Simulation summary

## clean (100) facet of the cubic polymorph of TaN (distorted structure), surface Ta atom (bonded to 5 N, and to 2 C of the adsorbate; 0.6 Å below the adsorbate-free surface's top heavy atom) beside intact adsorbed thiophene, coverage = 0.65/nm2
PBEsol ΔSCF on r²SCAN+rVV10 geometries results
remark: its lab check passed, but had no case like this; the thin slab distorts; the surface is metastable, as it has a lower form; the slab is probably too thin, so it may be 0.4 eV off
Ta 4f7/2 binding energy shift relative to the substrate peak: -0.12 eV